Calculations on Rb3AgS2 (R-3c) with r²SCAN+rVV10 yield a compression modulus of 21 GPa.
With r²SCAN+U, we obtain for SrV10O15 (Cmce) an elastic tensor component C11 of 278 GPa, an elastic tensor component C12 of 114 GPa, an elastic tensor component C13 of 128 GPa, an elastic tensor component C22 of 259 GPa, an elastic tensor component C23 of 130 GPa and an elastic tensor component C33 of 269 GPa.
Calculations on C12H8O2S (P21) with r²SCAN+rVV10 yield a formation energy of -0.12 eV atom⁻¹.
Calculations on Ca2Au7Zn (P-4m2) with r2SCAN yield a principal EFG component V_zz at the Ca site of 2.71 ×10²¹ V/m², a Ca quadrupolar asymmetry parameter η_Q of 0.13, a Ca NQCC (absolute value) of 2.68 MHz, a highest Ca NQR frequency of 0.572 MHz, a principal EFG component V_zz at the Zn site of 1.46 ×10²¹ V/m² and a Zn quadrupolar asymmetry parameter η_Q of 0.00.
Calculations on C8H12CdCl2N6O6 (P-1) with r²SCAN+rVV10 yield a B/G ratio of 2.47, a longitudinal sound velocity of 3.66 km/s, a speed of sound (transverse waves) of 1.88 km/s, a mean sound speed of 2.10 km/s, a Θ_D of 286 K and a theoretical minimum κ_L of 0.86 W/m-K.
With r2SCAN, we obtain for TaPd5Al4 (P4/mmm) an imaginary part of the interband dielectric function at 0.5 eV of 53, an imaginary part of the interband dielectric function at 0.75 eV of 34, an imaginary part of the interband dielectric function at 1 eV of 19, an imaginary part of the interband dielectric function at 1.25 eV of 10, an imaginary part of the interband dielectric function at 1.5 eV of 6.4 and an imaginary part of the interband dielectric function at 2 eV of 7.1.
With r2SCAN, we obtain for Hf3Mn2Ga4 (C2/m) an absolute local spin moment on Mn including SOC of 3.36 μB.
With r²SCAN+rVV10, we obtain for KUH2Br8 (P-1) a largest spin magnetic moment in an atom-centered sphere of 1.20 μB.
Calculations on V5Ru3 (Cmmm) with r2SCAN yield a DOS at E_F of 0.64 per eV per atom.
Calculations on AgPtBr2F4 (C2/m) with r2SCAN yield a calculated E_g of 0.00 eV.
With HSE06, we obtain for Na4Si2S5 (P-1) a calculated E_g of 4.20 eV.
Calculations on BaSrNi2P2 (P-3m1) with r2SCAN yield a plasma frequency of 4.18 eV, a √⟨v_F²⟩ of 4.49 ×10⁵ m/s, a resistivity–mean free path product (ρλ) of 15.1 ×10⁻¹⁶ Ω m², an ω_p,min of 0.85 eV, an ω_p,max of 5.08 eV and a figure of merit ρλ along the optimal transport axis of 10.3 ×10⁻¹⁶ Ω m².